First-principles data

formula	space group	case	theory	remark	result
amorphous In-Ga-Zn oxide (In:Ga:Zn = 2:2:1)	-	Zn atom (bonded to 4 O; 2.73 Å from the defect) at interstitial H (charge +1; as a hydroxyl; nearest metals Zn at 2.5 Å, Zn at 2.7 Å, Ga at 2.8 Å, In at 2.8 Å and In at 2.9 Å)	r²SCAN	not checked against measurements; a learned potential made the glass; without the cell's charged background, about 0.2 eV higher per unit of positive charge; with the core hole its sign may differ	ΔE_B(Zn 1s, initial state) with respect to the pristine-film Zn average -0.33 eV; Zn 1s BE shift (initial state only, same atom, defective minus pristine) 0.19 eV
amorphous phase of In-Ga-Zn-O with 3:1:2 cation stoichiometry	-	O atom (of a hydroxyl; neighbours Zn at 1.94 Å (which has 4 O), In at 2.13 Å (4 O); H at 1.023 Å; 1.02 Å from the defect) at interstitial H (charge -1; as a hydroxyl; nearest metals Zn at 2.5 Å, Ga at 2.6 Å, Zn at 2.6 Å, Zn at 2.6 Å and In at 2.7 Å)	r²SCAN	such values missed their lab check; a learned potential made the glass; it may ionize in a larger cell; metals trap two of the electrons, and in HSE06 such forms are almost never as stable as charge +1; includes a lasting rearrangement of the glass	NQCC C_Q for ¹⁷O 5.47 MHz; electric-field-gradient (EFG) asymmetry η 0.23
N-precovered Ru(0001) (5.9 N per nm²) with adsorbed NH2	-	1.02 nm² cell	RPBE//rev-vdW-DF2	the same calculation in rev-vdW-DF2 missed its lab check on clean surfaces	ΔE_f [NH3(g)/H2(g) reference] 0.02 eV; ΔE_ads relative to the clean surface (positive = weaker adsorption) 0.21 eV
gas-phase dissociative ionization e⁻ + tBuCHO → CH3C(CH2)(CH3)CHO + H⁺ + 2 e⁻	-	parent molecule: 2,2-dimethylpropanal	ωB97M-V//ωB97X-D3(BJ)	-	thermodynamic threshold energy at 0 K 17.76 eV
SrPt3Al2	P6/mmm	r2SCAN structure	r²SCAN with spin–orbit coupling	-	(ρ₀λ)_a, constant mean free path 45.5 ×10⁻¹⁶ Ω m²; ρλ along the c axis at constant λ 8.09 ×10⁻¹⁶ Ω m²; resistivity-mean free path product ρλ in the constant-λ approximation (from the orientationally averaged conductivity) 17.9 ×10⁻¹⁶ Ω m²
the gas-phase dissociative electron attachment e⁻ + AlHCl2 → AlCl2 + H⁻	-	-	PBE0-D3(BJ)//ωB97X-D3(BJ)	not checked against measurements	thermodynamic threshold energy at 0 K 2.77 eV
clean (10-10) surface of AlN	-	surface Al atom (bonded to 3 N, and to Cl of the adsorbate; level with the adsorbate-free surface's top heavy atom) beside reacted SiH2Cl2 (split into ClH2Si (on Al and N) and Cl (on Al)), coverage 1.08 per nm²	HSE06 ΔSCF on r²SCAN+rVV10 geometries	its lab check passed, but had no case like this; its calibration, in a metal, may not carry over; other products may be lower	Al 2p3/2 binding energy (referenced to the vacuum level of the adsorbate-free surface, calibrated to one measured line) 78.68 eV
O vacancy with added 2 H near the interface of nitrided SiO2 on the polar faces of 4H-SiC	-	0.9 Å into the amorphous SiO2 from interface 1, the Si face, (0001), of 4H-SiC against nitrided SiO2	HISS	one site in one model; shallow levels aren't counted	stable charge state in the p-type limit (E_F at the top of the 4H-SiC valence band) 2 e; q(E_F = E_C), 4H-SiC 0.00 e
amorphous In-Ga-Zn oxide (In:Ga:Zn = 5:1:6)	-	O atom (bonded to 2 In and 2 Zn; 3.93 Å from the defect) at an O vacancy holding one H (charge +1; as H on metal; the missing O was bonded to 1 In and 3 Zn; nearest metals Zn at 1.8 Å, In at 2.1 Å, Zn at 2.4 Å, Zn at 2.4 Å and In at 3.6 Å)	LAK on r²SCAN geometries	such values missed their lab check; a learned potential made the glass	NQCC C_Q for ¹⁷O -2.92 MHz
the asymmetric 52.2° grain boundary (5 -11 3)/(-5 -9 7) (Σ31) in fcc Rh	-	-	r²SCAN	not checked against measurements	excess energy of the grain boundary per unit area 1.34 J m-2
the gas-phase dissociation OsBr2⁻ → OsBr⁻ + Br	-	-	ωB97M-V//ωB97X-D3(BJ)	not checked against measurements; includes a large, rough spin-orbit shift	dissociation energy at 0 K 4.57 eV
clean C54-TiSi2(001)	-	S atom (bonded to H and C, and to Ti of the surface) of intact adsorbed EtSH, coverage 0.64 per nm²	r²SCAN on r²SCAN+rVV10 geometries	the thin slab distorts; the surface is metastable, as it has a lower form	Bader charge on S in the ground state -0.11 e; Q_Bader of S (final state, incl. core-hole charge) -0.21 e; adsorbate Bader electron gain in the core-hole state (overstates charge transfer) 0.66
the reaction Al(Me-amd)I* → AlI* + Me-amd* on Al/Sc-terminated Al3Sc(111)	-	Me-amd: N,N'-dimethylacetamidinate	rev-vdW-DF2	DFT didn't follow the whole path	length of the breaking Al-N bond in the transition state 1.98 Å; imaginary frequency of the transition state (magnitude, rigid slab) 132 cm-1; net QTAIM charge on the adsorbate in the transition state -0.76 e; zero-point energy correction to the forward activation energy 0.01 eV
isolated B⁰–Ar⁰ atom pair	-	lowest electronic state found, positive if the Ar end is positive	scalar-relativistic r²SCAN	-	dipole moment μ at an interatomic distance of 1.3 Å 5.31 D; dipole moment μ at an interatomic distance of 1.4 Å 5.26 D; dipole moment μ at an interatomic distance of 1.5 Å 5.05 D; dipole moment μ at an interatomic distance of 1.6 Å 4.71 D; dipole moment μ at an interatomic distance of 1.8 Å 3.81 D; dipole moment μ at an interatomic distance of 2 Å 2.88 D
clean W(110)	-	reaction Ru(tmm)(CO)3 → C7H5O3Ru* + H* (by C-H scission; Ru(tmm)(CO)3 = tricarbonyl(trimethylenemethane)ruthenium) at a full inhibitor layer of ethanol (bound by EtOH → C2H5O* + ½ H2; 6.7 per nm²), 1.48 nm² cell, gas at 10 Pa	transition-state theory on r²SCAN+rVV10	not checked against measurements; from a constrained structure, not a true saddle; the inhibitors move aside, over an unknown barrier; the top may be a constrained point on the way into the layer; with estimated vibrations	Arrhenius activation energy for reaction from the adsorbed state (250 °C) 3.51 eV; log10 A (s⁻¹), reaction from the adsorbed state, 250 °C 9.8; log10[k(250 °C)/s⁻¹] for the adsorbed precursor state reacting -23.9; log10 of the reverse rate constant in s⁻¹ at 250 °C -6.2; log10 of the reactive uptake coefficient at 250 °C -38.6
near-interface regular Al–O bond, a-Al2O3 on a-InGa3Zn2O8	-	0.1 Å into the amorphous InGa3Zn2O8 from interface 1, total charge 0, reaction: among the atoms of Al-O + H2, a step that breaks In-O and H-H and forms In-H, Zn-O and O-H	HSE06	one path at one site in one model; a more direct path may be much lower; not checked against measurements	energy at the top of the minimum-energy path relative to the unreacted neutral site and isolated H2 2.24 eV
Si(110) with adsorbed H covering the rest of the surface	-	band of the rock of SiH3 bonded to Si (2 modes per cell) at the reacting site after the step Si2H6(g) → Si2H5* + H* (at two bonded surface atoms (bare Si and bare Si)), 1.3 nm² cell	r²SCAN+rVV10	the product may have lower forms	lowest harmonic frequency in the band 506 cm-1; highest harmonic frequency in the band 519 cm-1; ω_harm for an E-field along the surface normal 506 cm-1; harmonic frequency for in-plane polarization 513 cm-1
gas-phase reaction Zr(MeCp)(OH)3 → Zr(MeCp)(OH)2 + OH	-	-	a collision-limit estimate on r²SCAN-D4//PBE0-D3(BJ)	not checked against measurements	upper-bound log10 k(p→∞) at 200 °C, with k in s⁻¹ -35.3; upper-bound log10 k(p→∞) at 300 °C, with k in s⁻¹ -26.0; upper-bound log10 k(p→∞) at 400 °C, with k in s⁻¹ -19.6
dissociation of adsorbed COOH into adsorbed CO and adsorbed OH on the Ru/Si-terminated (110) surface of CsCl-type RuSi	-	-	harmonic transition-state theory on rev-vdW-DF2	this method missed its lab check on barriers	log10 of the forward rate coefficient in s⁻¹ at 200 °C 10.6; log10 of the forward rate coefficient in s⁻¹ at 300 °C 11.1; log10 of the forward rate coefficient in s⁻¹ at 400 °C 11.6; base-10 logarithm of the per-site reverse rate constant in s⁻¹ at 300 °C and unit coverages 1.2
free-standing 2H-WS2 monolayer with Ta at the W site	-	-	HSE06	such sites, shapes and spins missed their lab check	M_tot (spin only, q = -1) 0.0 μ_B; nearest-neighbor Ta–S distance in charge state -1 2.44 Å; Bader (QTAIM) charge of the Ta atom, q = -1 1.85 e
amorphous phase of In-Ga-Zn-O with 2:3:1 cation stoichiometry	-	H atom (neighbours Ga at 1.61 Å (which has 3 O), Ga at 1.87 Å (4 O); nearest O at 2.37 and 2.42 Å) at an O vacancy holding one H (charge +1; as H on metal; the missing O was bonded to 1 In, 2 Ga and 1 Zn; nearest metals Ga at 2.0 Å, Ga at 2.2 Å, Zn at 2.2 Å, In at 2.6 Å and Ga at 2.9 Å)	r²SCAN	such values missed their lab check, which had only other elements; a learned potential made the glass; includes a lasting rearrangement of the glass	C_Q (e²qQ/h) of ²H 0.072 MHz; electric-field-gradient (EFG) asymmetry η 0.28
cubic boron arsenide	F-43m, No. 216	substitutional zirconium on the boron site, charge +1, Zr relaxed off the site, no free-carrier scattering, 1e20 defects/cm³, 300 K, relaxation-time approximation	HSE06 (partly with r²SCAN force constants) + T-matrix and Boltzmann transport	the same calculation in r2SCAN missed its lab check on dopants that give free carriers; from a small supercell, whose images affect the defect strongly	frequency below which phonons contribute 50% of κ_L 1.6 THz; MFP below which phonons contribute 50% of the lattice thermal conductivity 1300 nm
loss of one Br atom from adsorbed ZnBr2 to the Mo(110) surface, leaving ZnBr* and Br*	-	-	harmonic transition-state theory on optB88-vdW//rev-vdW-DF2	the same calculation in rev-vdW-DF2 missed its lab check on barriers; no saddle, as the path falls straight to the products; a reactant or product has no intact minimum	base-10 logarithm of the per-site reverse rate constant in s⁻¹ at 300 °C and unit coverages 6.7
an isolated pair of neutral Kr and Tc atoms	-	lowest electronic state found, relative to the separate atoms	scalar-relativistic Hartree-Fock	not checked against measurements	V(r = 2.2 Å) 3.093 eV; V(r = 2.4 Å) 1.901 eV; V(r = 2.6 Å) 1.250 eV; V(r = 2.8 Å) 0.854 eV; V(r = 3 Å) 0.589 eV